Calculations on C bound to the N vacancy in V2N [#162] (the lowest of the inequivalent N sites, C next to 6 V) with r2SCAN yield a vibrational energy ħω of C in the fixed host (lowest of three modes) of 82 meV, a vibrational energy ħω of C in the fixed host (middle of three modes) of 86 meV and a vibrational energy ħω of C in the fixed host (highest of three modes) of 86 meV.